DFT results

* LaAuSeSO8 (space group P3m1): DFT (LDA) calculated smallest direct gap 1.443 eV
* CsMgP (space group P4/nmm): hybrid DFT (HSE06) formation energy -0.69 eV per atom
* TiNbNi2Zn2 (space group P-3m1): SevenNet-l3i5 (machine-learned potential) shear modulus (Hill average) 44.43 GPa, Young's modulus (Hill average) 122.0 GPa, elastic constant C11 229.3 GPa, elastic constant C12 140.1 GPa, elastic constant C13 111.8 GPa, elastic constant C33 247.5 GPa
* BeMnSe2 (space group I-42d): DFT (r2SCAN) (remark: doubtful: two programs disagree under PBEsol) electron effective mass 2.53 electron masses